Computed values

When one impact of a neutral 25 eV Ar atom on reconstructed clean β-Si3N4(0001) (at normal incidence, aim 0.1 Å from the highest Si, passing 0.10 Å from Si 0.6 Å beneath the top and 1.66 Å from N at the top, slab at T = 0 K, depths relative to the highest host atom (positive below, negative above)) is calculated with r2SCAN molecular dynamics (remark: one trajectory, not a mean), the projectile dNN (t = 1.2 fs) is 3.58 Å, the projectile dNN (t = 7.1 fs) is 3.02 Å, the projectile dNN (t = 13 fs) is 2.49 Å, the projectile dNN (t = 19.2 fs) is 1.85 Å, the projectile dNN (t = 25.2 fs) is 1.49 Å and the projectile dNN (t = 31.8 fs) is 1.82 Å.
When one impact of a neutral 25 eV Ar atom on clean Cu(110) (0° off-normal, 0 K slab, initial line of flight 1.25 Å from Cu in the top layer and 1.01 Å from Cu at z = 1.1 Å, depth z positive into the slab from the outermost host atom) is calculated with r2SCAN molecular dynamics (remark: one trajectory, not a mean), the projectile dNN (t = 41.4 fs) is 1.55 Å, the projectile dNN (t = 43.4 fs) is 1.58 Å, the projectile dNN (t = 65 fs) is 2.01 Å, the projectile dNN (t = 83.8 fs) is 2.73 Å, the projectile dNN (t = 117.3 fs) is 3.76 Å and the projectile dNN (t = 133.7 fs) is 4.10 Å.
We ran r2SCAN molecular dynamics on one impact of a neutral 50 eV Ar atom on single-layer WSe2 nanosheet (along the surface normal, projectile path 1.12 Å from Se at the top and 1.16 Å from W 1.7 Å down from the top, 0 K slab, depths from the highest atom of the host, negative above it) (remark: one trajectory, not a mean) and found that its projectile dNN (t = 0.8 fs) is 3.84 Å, its projectile dNN (t = 5 fs) is 3.22 Å, its projectile dNN (t = 9.2 fs) is 2.62 Å, its projectile dNN (t = 13.5 fs) is 2.07 Å, its projectile dNN (t = 18.1 fs) is 1.64 Å and its projectile dNN (t = 20.2 fs) is 1.56 Å.
When one impact of a neutral 5 eV Cl atom on Cl-Si(100)(2×1) with one Si-Cl bond on each dimer atom (normal incidence, impact parameter 1.91 Å to Si (1.2 Å below the top) and 0.14 Å to another Si (2.5 Å below the top), slab at 0 K, depths below the host's highest atom, negative above it) is calculated with r2SCAN molecular dynamics (remark: one trajectory, not a mean), the projectile dNN (t = 75.3 fs) is 2.77 Å, the projectile dNN (t = 87.1 fs) is 2.33 Å, the projectile dNN (t = 101.7 fs) is 2.09 Å, the projectile dNN (t = 104.7 fs) is 2.09 Å, the projectile dNN (t = 182.7 fs) is 2.10 Å and the projectile dNN (t = 224.7 fs) is 1.96 Å.
When one impact of a neutral 15 eV Ar atom on (2×1)-reconstructed Si0.5Ge0.5(100) surface with every dimer atom capped by a single Cl (0° incidence, line of flight 0.53 Å from Cl located 2.0 Å above the top and 1.22 Å from Ge located at the top, surface temperature 0 K, depths relative to the host's highest atom, below positive) is calculated with r2SCAN molecular dynamics (remark: one trajectory, not a mean), the projectile dNN (t = 60.1 fs) is 2.69 Å, the projectile dNN (t = 74.8 fs) is 2.58 Å, the projectile dNN (t = 92.8 fs) is 2.61 Å, the projectile dNN (t = 107.8 fs) is 2.88 Å, the projectile dNN (t = 137.8 fs) is 3.70 Å and the projectile dNN (t = 152.8 fs) is 4.13 Å.
We ran r2SCAN molecular dynamics on one impact of a neutral 5 eV H atom on bare TiN(100) slab (along the surface normal, projectile path 1.08 Å from N at the top and 1.12 Å from Ti 0.2 Å down from the top, 0 K slab, depths from the highest atom of the host, negative above it) (remark: one trajectory, not a mean; leaves out the loss to the electrons, which may be larger) and found that its projectile dNN (t = 0.3 fs) is 2.83 Å, its projectile dNN (t = 2.2 fs) is 2.26 Å, its projectile dNN (t = 4.1 fs) is 1.77 Å, its projectile dNN (t = 6 fs) is 1.35 Å, its projectile dNN (t = 8.7 fs) is 1.06 Å and its projectile dNN (t = 11.2 fs) is 0.92 Å.
When one impact of a neutral 25 eV Ar atom on bare MgO(100) slab (normal incidence, on a line 0.62 Å from O and 1.48 Å from Mg, both at the top, slab at 0 K, depth measured down from the highest host atom, negative above it) is calculated with r2SCAN molecular dynamics (remark: one trajectory, not a mean), the projectile dNN (t = 84.4 fs) is 2.16 Å, the projectile dNN (t = 122.9 fs) is 2.52 Å, the projectile dNN (t = 136.2 fs) is 2.64 Å, the projectile dNN (t = 148.5 fs) is 2.88 Å and the projectile dNN (t = 172.2 fs) is 3.75 Å.
We ran r2SCAN molecular dynamics on one impact of a neutral 15 eV Ar atom on bare GaN(10-10) slab (along the surface normal, projectile path 1.79 Å from N at the top and 1.80 Å from Ga 0.3 Å down from the top, 0 K slab, depths from the highest atom of the host, negative above it) (remark: one trajectory, not a mean) and found that its projectile dNN (t = 1.3 fs) is 3.66 Å, its projectile dNN (t = 8.9 fs) is 3.11 Å, its projectile dNN (t = 16.5 fs) is 2.62 Å, its projectile dNN (t = 24.2 fs) is 2.26 Å, its projectile dNN (t = 34.2 fs) is 1.95 Å and its projectile dNN (t = 38.1 fs) is 1.88 Å.
We ran r2SCAN molecular dynamics on one impact of a neutral 25 eV F atom on bare monoclinic HfO2(-111) (incident along the normal, on a line that passes 0.80 Å from O 1.2 Å below the top and 1.59 Å from Hf 1.2 Å below the top, slab at 0 K, depths below the host's highest atom, negative above it) (remark: one trajectory, not a mean) and found that its projectile dNN (t = 0.6 fs) is 3.37 Å, its projectile dNN (t = 4.5 fs) is 2.94 Å, its projectile dNN (t = 8.4 fs) is 2.50 Å, its projectile dNN (t = 12.3 fs) is 1.92 Å, its projectile dNN (t = 16.3 fs) is 1.41 Å and its projectile dNN (t = 21.2 fs) is 1.29 Å.
When one impact of a neutral 25 eV Ar atom on amorphous SiO2 with 2.1 OSiMe3 and 2.1 OH per nm² (incident along the normal, on a line that passes 1.65 Å from H 1.5 Å above the top and 0.92 Å from O 1.2 Å below the top, slab at 0 K, depths below the host's highest atom, negative above it) is calculated with r2SCAN molecular dynamics (remark: one trajectory, not a mean; a learned potential made the glass), the projectile dNN (t = 37.4 fs) is 1.81 Å, the projectile dNN (t = 40 fs) is 1.77 Å, the projectile dNN (t = 77 fs) is 2.35 Å, the projectile dNN (t = 136.3 fs) is 2.38 Å, the projectile dNN (t = 225 fs) is 2.55 Å and the projectile dNN (t = 330.9 fs) is 2.31 Å.
We ran r2SCAN molecular dynamics on one impact of a neutral 5 eV Cl atom on clean Mo(110) (0° off-normal, 0 K slab, initial line of flight 0.87 Å from Mo in the top layer and 0.84 Å from Mo at z = 2.1 Å, depth z positive into the slab from the outermost host atom) (remark: one trajectory, not a mean) and found that its projectile dNN (t = 1.3 fs) is 3.53 Å, its projectile dNN (t = 11.1 fs) is 2.91 Å, its projectile dNN (t = 20.4 fs) is 2.30 Å, its projectile dNN (t = 32.3 fs) is 1.75 Å, its projectile dNN (t = 46.8 fs) is 2.18 Å and its projectile dNN (t = 59.9 fs) is 2.26 Å.
When one impact of a neutral 25 eV F atom on monolayer of MoS2 (incident along the normal, aimed at a point 0.1 Å from the highest Mo atom, on a line that passes 1.77 Å from S at the top and 1.80 Å from S at the top, slab at 0 K, depths below the host's highest atom, negative above it) is calculated with r2SCAN molecular dynamics (remark: one trajectory, not a mean), the projectile dNN (t = 0.6 fs) is 3.28 Å, the projectile dNN (t = 4.5 fs) is 2.77 Å, the projectile dNN (t = 8.4 fs) is 2.32 Å, the projectile dNN (t = 12.4 fs) is 1.96 Å, the projectile dNN (t = 16.6 fs) is 1.78 Å and the projectile dNN (t = 22.2 fs) is 1.29 Å.
When one impact of a neutral 50 eV Ar atom on AlN(0001) with 0.75 ML NH2 and 0.25 ML NH3 on top Al sites (normal incidence, trajectory passing 0.88 Å from a H atom 0.5 Å above the top and 0.77 Å from a H atom 0.3 Å above the top, slab at 0 K, depth measured down from the host's highest atom, negative above it) is calculated with r2SCAN molecular dynamics (remark: one trajectory, not a mean), the projectile dNN (t = 27.8 fs) is 1.56 Å, the projectile dNN (t = 38 fs) is 2.22 Å, the projectile dNN (t = 64.9 fs) is 2.07 Å, the projectile dNN (t = 136.7 fs) is 2.06 Å, the projectile dNN (t = 182.7 fs) is 2.56 Å and the projectile dNN (t = 210.2 fs) is 3.26 Å.